Calculated properties

Crystal; Space group; Case; Functional; Remark; Work function [eV]; experiment
TiMoC; I-4m2; (100) surface, 4.2 Å film; PBEsol; -; 3.99; -
ZrSnS2Se2; Pm; atomically thin sheet, 1L; LDA; doubtful; 6.29; -
4H-Ag; -; (0001) face, 16.9 Å slab; PBE; doubtful: the k-mesh, or the interpolation on it, may be too coarse; 4.38; Ag (Fm-3m): work function = 4.74 eV
lanthanum copper germanide (LaCu2Ge2); I4/mmm; (100) face, 8.4 Å slab; PBEsol; -; 3.98; -
scandium vanadium silicide (ScVSi4); -; (110)-oriented slab, around 8 Å in thickness, indices relative to the ordered structure's axes, outermost Sc exchanged for Y; PBEsol; doubtful: the cells may differ in a second way, such as a distortion that only some of them made, so their differences needn't come from the stated change; 3.92; -
LiPdAgIn intermetallic; F-43m; (110) face, 6.8 Å slab; PBEsol; -; 4.26; -
NbC; -; (001) film, about 9 Å thick; LDA; -; 3.90; -
PtCoO2 delafossite; -; (11-20) face, 4.2 Å slab; PBEsol; -; 4.79; -